First-principles data

C30H32Cl2Cu2N6O2S2 (C2/m) by r2SCAN+rVV10 -> electrons per atom (filled shells, C 2p) 2.6, band centre from the valence band top (filled shells, C 2p) -6.50 eV, electrons per atom (filled shells, O 2p) 4.8, band centre from the valence band top (filled shells, O 2p) -4.20 eV, electrons per atom (filled shells, S 3p) 2.6, band centre from the valence band top (filled shells, S 3p) -6.21 eV
RbAg2Hg2F7 (Immm) by DFT-r2SCAN -> electrons per atom (filled shells, F 2p) 5.7, band centre from the valence band top (filled shells, F 2p) -3.76 eV
Fe11InO16 (Cmcm) by r2SCAN+U -> electrons per atom (filled shells, O 2p) 5.2, band centre from the valence band top (filled shells, O 2p) -4.45 eV
AgGa5Se4S4 (P-42m) by DFT-r2SCAN -> electrons per atom (filled shells, Ag 4d) 9.8, band centre from the valence band top (filled shells, Ag 4d) -3.40 eV, electrons per atom (filled shells, Ga 4s) 1.0, band centre from the valence band top (filled shells, Ga 4s) -8.22 eV, electrons per atom (filled shells, Ga 4p) 1.7, electrons per atom (filled shells, Se 4p) 4.5
Ba3Ga2 (C2/c) by DFT-r2SCAN -> electrons per atom (filled shells, Ba 5p) 6.0, band centre from the Fermi level (filled shells, Ba 5p) -14.21 eV, electrons per atom (filled shells, Ga 4s) 1.5, band centre from the Fermi level (filled shells, Ga 4s) -5.50 eV, electrons per atom (filled shells, Ga 4p) 3.1, band centre from the Fermi level (filled shells, Ga 4p) -1.06 eV
SrCoCmO4 (I4mm) by r2SCAN+U -> electrons per atom (filled shells, O 2p) 5.0, band centre from the valence band top (filled shells, O 2p) -2.51 eV
NaOsO2F2 (P2_1/c) by DFT-r2SCAN -> electrons per atom (filled shells, Os 5d) 5.3, band centre from the valence band top (filled shells, Os 5d) -4.73 eV, electrons per atom (filled shells, O 2p) 4.8, band centre from the valence band top (filled shells, O 2p) -4.80 eV, electrons per atom (filled shells, F 2p) 5.6, band centre from the valence band top (filled shells, F 2p) -5.11 eV
La8RhAg2 (C2/m) by DFT-r2SCAN -> electrons per atom (filled shells, Ag 4d) 9.7, band centre from the Fermi level (filled shells, Ag 4d) -5.12 eV
Hf2Rh2Au (P4/mbm) by DFT-r2SCAN -> electrons per atom (filled shells, Hf 5d) 2.9, band centre from the Fermi level (filled shells, Hf 5d) -2.95 eV, electrons per atom (filled shells, Rh 4d) 8.3, band centre from the Fermi level (filled shells, Rh 4d) -3.03 eV, electrons per atom (filled shells, Au 5d) 9.6, band centre from the Fermi level (filled shells, Au 5d) -4.77 eV
Ni2Cu3Al (Cmmm) by DFT-r2SCAN -> electrons per atom (filled shells, Ni 3d) 9.0, band centre from the Fermi level (filled shells, Ni 3d) -1.73 eV, electrons per atom (filled shells, Cu 3d) 9.7, band centre from the Fermi level (filled shells, Cu 3d) -3.36 eV, electrons per atom (filled shells, Al 3p) 2.6, band centre from the Fermi level (filled shells, Al 3p) -4.45 eV
Y2PdPt4Al3 (P-4m2) by DFT-r2SCAN -> electrons per atom (filled shells, Al 3p) 2.2, band centre from the Fermi level (filled shells, Al 3p) -3.64 eV
β-BaZn2As2 by DFT-r2SCAN -> electrons per atom (filled shells, As 4p) 4.8, band centre from the Fermi level (filled shells, As 4p) -2.82 eV
ZrPd2Pt8 (C2/m) by DFT-r2SCAN -> electrons per atom (filled shells, Zr 4d) 2.9, band centre from the Fermi level (filled shells, Zr 4d) -3.73 eV, electrons per atom (filled shells, Pd 4d) 9.3, band centre from the Fermi level (filled shells, Pd 4d) -2.65 eV, electrons per atom (filled shells, Pt 5d) 8.9, band centre from the Fermi level (filled shells, Pt 5d) -3.31 eV
Mg3PdIn3Ge2 (P-62m) by DFT-r2SCAN -> electrons per atom (filled shells, Pd 4d) 9.4, band centre from the Fermi level (filled shells, Pd 4d) -3.81 eV, electrons per atom (filled shells, In 5s) 1.2, band centre from the Fermi level (filled shells, In 5s) -6.16 eV, electrons per atom (filled shells, In 5p) 2.4, band centre from the Fermi level (filled shells, In 5p) -3.84 eV
C12H8O4 (P-1) by r2SCAN+rVV10 -> electrons per atom (filled shells, C 2p) 2.6, band centre from the valence band top (filled shells, C 2p) -4.92 eV, electrons per atom (filled shells, H 1s) 0.6, band centre from the valence band top (filled shells, H 1s) -6.20 eV, electrons per atom (filled shells, O 2p) 4.6, band centre from the valence band top (filled shells, O 2p) -4.45 eV
PbBOF3 (P21/c) by r2SCAN+rVV10 -> electrons per atom (filled shells, Pb 6s) 1.9, band centre from the valence band top (filled shells, Pb 6s) -4.27 eV, electrons per atom (filled shells, Pb 6p) 0.7, band centre from the valence band top (filled shells, Pb 6p) -3.21 eV, electrons per atom (filled shells, B 2p) 0.9, band centre from the valence band top (filled shells, B 2p) -5.67 eV
K2PdBrCl3 (Amm2) by r2SCAN+rVV10 -> electrons per atom (filled shells, K 3p) 6.0, band centre from the valence band top (filled shells, K 3p) -12.16 eV, electrons per atom (filled shells, Pd 4d) 8.8, band centre from the valence band top (filled shells, Pd 4d) -1.57 eV, electrons per atom (filled shells, Br 4p) 5.5, band centre from the valence band top (filled shells, Br 4p) -1.77 eV
Sc3Mn2PdGe3 (Amm2) by DFT-r2SCAN -> electrons per atom (filled shells, Ge 4s) 1.4, band centre from the Fermi level (filled shells, Ge 4s) -9.32 eV, electrons per atom (filled shells, Ge 4p) 3.5, band centre from the Fermi level (filled shells, Ge 4p) -3.10 eV
Ba2Pt5Ag5 (Pmmm) by DFT-r2SCAN -> electrons per atom (filled shells, Ba 5p) 6.0, band centre from the Fermi level (filled shells, Ba 5p) -13.44 eV, electrons per atom (filled shells, Pt 5d) 9.2, band centre from the Fermi level (filled shells, Pt 5d) -2.52 eV, electrons per atom (filled shells, Ag 4d) 9.8, band centre from the Fermi level (filled shells, Ag 4d) -4.81 eV
Zr6AgIn (Pm-3) by DFT-r2SCAN -> electrons per atom (filled shells, Zr 4d) 3.1, band centre from the Fermi level (filled shells, Zr 4d) -1.20 eV, electrons per atom (filled shells, Ag 4d) 9.6, band centre from the Fermi level (filled shells, Ag 4d) -5.02 eV, electrons per atom (filled shells, In 5s) 1.1, band centre from the Fermi level (filled shells, In 5s) -6.22 eV
Ti4NbCo (C2/m) by DFT-r2SCAN -> electrons per atom (filled shells, Ti 3d) 2.9, band centre from the Fermi level (filled shells, Ti 3d) -1.47 eV, electrons per atom (filled shells, Nb 4d) 4.5, band centre from the Fermi level (filled shells, Nb 4d) -1.74 eV, electrons per atom (filled shells, Co 3d) 7.8, band centre from the Fermi level (filled shells, Co 3d) -2.46 eV
K2YbCuCl6 (Fm-3m) by r2SCAN+rVV10 -> electrons per atom (filled shells, K 3p) 6.0, band centre from the Fermi level (filled shells, K 3p) -13.75 eV, electrons per atom (filled shells, Yb 5d) 1.9, electrons per atom (filled shells, Yb 4f) 13.4, band centre from the Fermi level (filled shells, Yb 4f) -1.31 eV, electrons per atom (filled shells, Cu 3d) 9.7
C4H4N2O10V4Zn (Cmcm) by r2SCAN+rVV10 -> electrons per atom (filled shells, O 2p) 4.8, band centre from the valence band top (filled shells, O 2p) -4.59 eV, electrons per atom (filled shells, N 2p) 3.2, band centre from the valence band top (filled shells, N 2p) -6.28 eV, electrons per atom (filled shells, H 1s) 0.6, band centre from the valence band top (filled shells, H 1s) -7.76 eV
Ni4Pt5Ag (P4/mmm) by DFT-r2SCAN -> electrons per atom (filled shells, Ni 3d) 8.7, band centre from the Fermi level (filled shells, Ni 3d) -2.10 eV, electrons per atom (filled shells, Pt 5d) 9.0, band centre from the Fermi level (filled shells, Pt 5d) -3.48 eV, electrons per atom (filled shells, Ag 4d) 9.8, band centre from the Fermi level (filled shells, Ag 4d) -4.51 eV
AgMo6Te6 (C2/m) by r2SCAN+rVV10 -> electrons per atom (filled shells, Te 5p) 4.3, band centre from the Fermi level (filled shells, Te 5p) -2.89 eV
Sc4Rh3Ag (P4/mmm) by DFT-r2SCAN -> electrons per atom (filled shells, Sc 3d) 1.8, band centre from the Fermi level (filled shells, Sc 3d) -2.46 eV, electrons per atom (filled shells, Rh 4d) 8.4, band centre from the Fermi level (filled shells, Rh 4d) -2.92 eV, electrons per atom (filled shells, Ag 4d) 9.8, band centre from the Fermi level (filled shells, Ag 4d) -5.40 eV
Zr2TiN (Immm) by DFT-r2SCAN -> electrons per atom (filled shells, Zr 4d) 2.9, band centre from the Fermi level (filled shells, Zr 4d) -1.74 eV, electrons per atom (filled shells, Ti 3d) 2.6, band centre from the Fermi level (filled shells, Ti 3d) -1.74 eV, electrons per atom (filled shells, N 2p) 4.1, band centre from the Fermi level (filled shells, N 2p) -5.19 eV
Y2MgPd4Ga3 (P-4m2) by DFT-r2SCAN -> electrons per atom (filled shells, Ga 4p) 2.4, band centre from the Fermi level (filled shells, Ga 4p) -2.91 eV
Na4FeCl6F (F-43m) by r2SCAN+U+rVV10 -> electrons per atom (filled shells, Fe 3d) 5.7, band centre from the valence band top (filled shells, Fe 3d) -5.79 eV, electrons per atom (filled shells, Cl 3p) 5.7, band centre from the valence band top (filled shells, Cl 3p) -1.18 eV, electrons per atom (filled shells, F 2p) 5.8, band centre from the valence band top (filled shells, F 2p) -2.20 eV
(NH4)2Mg3(HPO4)4·8H2O (P-1) by r2SCAN+rVV10 -> electrons per atom (filled shells, O 2p) 5.1, band centre from the valence band top (filled shells, O 2p) -2.91 eV
Ba3Pd4Al2 (C2/m) by DFT-r2SCAN -> electrons per atom (filled shells, Ba 5p) 6.0, band centre from the Fermi level (filled shells, Ba 5p) -14.00 eV, electrons per atom (filled shells, Pd 4d) 9.5, band centre from the Fermi level (filled shells, Pd 4d) -3.10 eV, electrons per atom (filled shells, Al 3p) 2.4, band centre from the Fermi level (filled shells, Al 3p) -2.46 eV
Ti10PtSb5 (I422) by DFT-r2SCAN -> electrons per atom (filled shells, Ti 3d) 3.0, band centre from the Fermi level (filled shells, Ti 3d) -1.50 eV, electrons per atom (filled shells, Pt 5d) 8.9, band centre from the Fermi level (filled shells, Pt 5d) -4.09 eV, electrons per atom (filled shells, Sb 5s) 1.5, band centre from the Fermi level (filled shells, Sb 5s) -10.57 eV